BaGa2As2 (space group P21/c, no. 14) / HSE06@PBE / calculated energy band gap: 1.8 eV
TiNbGa2 (space group Pmmm) / PBE / calculated energy band gap: 0.0 eV